Calculated properties

CdIn2HfO6 (R3)
functional: MACE-MPA-0 (machine-learned potential)
Voigt–Reuss–Hill shear modulus: 51.25 GPa
E_VRH: 137.6 GPa
C11: 247.9 GPa
C12: 134.0 GPa
C13: 97.11 GPa
C33: 185.5 GPa

Cu2AgSbTe4 (I-42m, no. 121)
functional: PET-MAD-S 1.6 (machine-learned potential)
Voigt–Reuss–Hill shear modulus: 9.47 GPa
E_VRH: 26.59 GPa
C11: 53.62 GPa
C12: 43.77 GPa
C13: 40.55 GPa
C33: 54.32 GPa